Computed values

According to HISS, substitutional B at a Si dangling-bond site back-bonded to three N atoms near the SiO<sub>2</sub>/Si<sub>3</sub>N<sub>4</sub> interface (6.8 Å into the amorphous Si3N4 from interface 1) (remark: one site in one model; shallow levels aren't counted) has a q(E<sub>F</sub> = E<sub>VBM</sub>), a-Si<sub>3</sub>N<sub>4</sub> of 0.00 e and an equilibrium charge state at E<sub>F</sub> = E<sub>C</sub> in a-Si<sub>3</sub>N<sub>4</sub> of -2 e.